Simulation summary

compound & system & functional & remark & (+1/−1) CTL below the CBM [eV] \\
\hline
chlorine incorporated in place of oxygen in an amorphous InGaZnO$_{4}$ network quenched at 270 kelvin per picosecond & O site originally coordinated by Ga (1.84 Å), two Zn (2.05 and 2.18 Å) and In (2.14 Å) & DD-PBE0 & a learned potential made the glass; not checked against measurements; one site in one model & -0.03 \\